DFT results

Crystal & Symmetry & Case & Functional & Remark & Result & expt. \\
\hline
Fm-3m Tl2PtCl6(111) on P63/mmc MoTe2(0001) & - & - & r2SCAN+rVV10 with HSE06 band edges & - & valence-band offset (film minus the substrate) -1.91 eV; conduction-band offset (film minus the substrate) -0.560 eV & - \\
trigonal Sb2Te(0001) on a cubic ZnS(110) substrate & - & - & r2SCAN+rVV10 & - & d_min (film–substrate) 2.89 angstrom; interfacial dipole shift -0.541 eV & - \\
hexagonal InGaO3(0001) grown on tetragonal CuInSe2(101) & - & - & r2SCAN+rVV10 with HSE06 band edges & - & valence-band offset (film minus the substrate) -2.84 eV; conduction-band offset (film minus the substrate) -0.284 eV & - \\
cubic RuAl(110) on a Chevrel-phase Mo3Te4(01-12) substrate & - & - & r2SCAN+rVV10 & - & separation work 1.29 J m⁻²; d_min (film–substrate) 2.43 angstrom; contact potential difference Φ(film) − Φ(substrate) -0.388 eV & - \\
Fm-3m SrF2(110) on Pm-3m BaSnO3(100), fit 4 & - & - & r2SCAN+rVV10 with HSE06 band edges & - & valence-band offset (film minus the substrate) -2.86 eV; conduction-band offset (film minus the substrate) 3.63 eV & - \\
monoclinic Ca4OSe3 & P2_1 & spin polarization neglected & r2SCAN & - & crystallographic density D_x 3.08 g/cm3; cohesive energy E_c 4.68 eV atom⁻¹ & - \\
tetragonal MoO2(100) on a monoclinic ScTaO4(11-1) substrate, lattice match 2 & - & - & r2SCAN+rVV10 & - & d_min (film–substrate) 1.77 angstrom; interfacial dipole shift 0.764 eV & - \\
film of cubic LaTe(100) on rhombohedral CaCN2(11-20) & - & - & r2SCAN+rVV10 with HSE06 band edges & this method failed a lab check: a barrier's change between two metals on one substrate & electron Schottky barrier 1.42 eV; hole Schottky barrier 3.43 eV & - \\
rock-salt InTe(111) on a cubic CoSi2(111) substrate & - & - & r2SCAN+rVV10 & - & separation work 1.41 J m⁻²; d_min (film–substrate) 2.55 angstrom; contact potential difference Φ(film) − Φ(substrate) -1.10 eV & - \\
Rh(111) bonded to brookite-type TiO2(110) & - & - & r2SCAN+rVV10 with HSE06 band edges & - & electron Schottky barrier 0.651 eV & Rh on TiO2 (rutile): Schottky barrier for electrons = 0 eV (n-type, in hydrogen atmosphere) \\
cubic TiN(100) on a monoclinic HfS3(001) substrate & - & - & r2SCAN+rVV10 & this method failed a lab check: work of separation & separation work 1.05 J m⁻² & - \\
Cmcm CaPtO3(010) on P63/mmc WS2(0001) & - & - & r2SCAN+rVV10 & - & separation work 0.637 J m⁻²; d_min (film–substrate) 2.81 angstrom; interfacial dipole shift -2.57 eV & - \\
P63/mmc Ti(10-10) on Pm-3m RbCaF3(100) & - & - & r2SCAN+rVV10 & - & d_min (film–substrate) 1.98 angstrom; interfacial dipole shift 3.65 eV & - \\
hexagonal MoS2(0001) on an orthorhombic RbO(011) substrate, lattice match 2 & - & - & r2SCAN+rVV10 & - & separation work 0.379 J m⁻²; d_min (film–substrate) 3.30 angstrom; interfacial dipole shift 2.78 eV & - \\
orthorhombic BiVO4(001) grown on hexagonal AgCoO2(0001) & - & - & r2SCAN+rVV10 with HSE06 band edges & - & valence-band offset (film minus the substrate) -2.09 eV; conduction-band offset (film minus the substrate) -1.33 eV & - \\
amorphous Al0.9Sn0.1O1.55 on GaN & - & - & r2SCAN with hybrid band edges & a learned potential made the glass; this method failed a lab check: barrier for electrons & conduction band offset (CBO, the insulator minus the semiconductor) 1.26 eV & - \\
Al0.8125Ga0.1875P/AlP on Al0.8125Ga0.1875P(001) & - & - & HSE06 + SOC & - & conduction-band offset (second layer minus the first layer) -0.103 eV; valence-band offset (first layer minus the second layer) 0.0999 eV; computed band gap E_g of the first layer 2.24 eV; computed band gap E_g of the second layer 2.24 eV & - \\
fcc Pt(110) on a hexagonal Zr5Ge3(10-10) substrate & - & - & r2SCAN+rVV10 & - & separation work 5.50 J m⁻²; d_min (film–substrate) 2.45 angstrom; contact potential difference Φ(film) − Φ(substrate) 1.84 eV & - \\
L10 NbIr(101) on a monoclinic Ga2O3(100) substrate & - & - & r2SCAN+rVV10 & this method failed a lab check: work of separation & separation work 1.85 J m⁻² & - \\
cubic titanium molybdenum nitride Ti3MoN4 & Pm-3m & - & r2SCAN & - & ΔE_f -1.50 eV atom⁻¹ & - \\
film of fcc Cu(111) on rhombohedral Ca2AsI(0001) & - & - & r2SCAN+rVV10 with HSE06 band edges & this method failed a lab check: a barrier's change between two metals on one substrate & electron Schottky barrier 1.05 eV; hole Schottky barrier 1.06 eV & - \\
β-Mo2N(001) on a hexagonal CdS(10-10) substrate & - & - & r2SCAN+rVV10 & - & d_min (film–substrate) 2.57 angstrom; interfacial dipole shift -0.697 eV & - \\
brownmillerite Ba2In2O5(100) on a rhombohedral Ba2BiSbO6(01-12) substrate & - & - & r2SCAN+rVV10 & - & d_min (film–substrate) 2.18 angstrom & - \\
orthorhombic Rh2O3(100) on a hexagonal ZnO(11-20) substrate & - & - & r2SCAN+rVV10 & - & separation work 2.54 J m⁻²; d_min (film–substrate) 2.00 angstrom; interfacial dipole shift -0.00133 eV & - \\